Computed values

[r2SCAN+rVV10] β-Si₃N₄ (0001) slab with 6.0 surface NH₂ and 6.0 surface NH per square nanometer, etch step (*N)2(*NH)Si(NH2) + HCl(g) + H2O(g) → (*N)2(*NH)SiCl + H2O(g) + NH3(g) (HCl replacing NH2, with H2O as the proton's relay), 1.50 nm² slab cell (remark: the saddle covers only a later part of the step): Bader charge of the reacting Si atom at the transition state = 3.01 e, Bader charge of the reacting N atom at the transition state = -1.14 e, Bader charge of the reacting Cl atom at the transition state = -0.73 e, Bader charge of the reacting O atom at the transition state = -1.20 e
[r2SCAN+rVV10] amorphous SiO₂ surface bearing 4.1 OH groups per nm², reaction [C2H3O2]* + HfI4 → I* + [C2H3O2]HfI3 at a full inhibitor layer of acetic acid (bound by AcOH + OH* → C2H3O2* + H2O; 3.4 per nm²), less one molecule per cell,, in-plane cell area 1.45 nm² (remark: one patch of a glass that a learned potential made; the slab has a lower form): Bader charge of the reacting Si atom at the transition state = 3.30 e, Bader charge of the reacting O atom at the transition state = -1.39 e, Bader charge of the reacting Hf atom at the transition state = 2.17 e, Bader charge of the reacting I atom at the transition state = -0.55 e
[r2SCAN+rVV10] otherwise H-covered (112̄0) surface of 4H-SiC, reaction C3H8(g) → CH(CH3)2* + H* (dissociative adsorption; CH(CH3)2 goes to the Si atom and H to the C atom) at two bonded surface atoms (bare Si and bare C), in-plane supercell area 1.07 nm²: Bader charge of the reacting Si atom at the transition state = 2.81 e, Bader charge of the reacting H atom at the transition state = 0.15 e